DFT results

SrCaTe2 in R-3m
functional: PBEsol on HSE06 bands+SOC
directionally averaged electron mobility at 300 K: 71.95 cm²/(V s)
electron mobility in the ab plane at 300 K: 71.76 cm²/(V s)
c-axis component of the electron mobility tensor at 300 K: 72.34 cm²/(V s)
μh (300 K, directional average): 55.43 cm²/(V s)
μh (⊥ c, 300 K): 53.31 cm²/(V s)
μh,c (300 K): 59.66 cm²/(V s)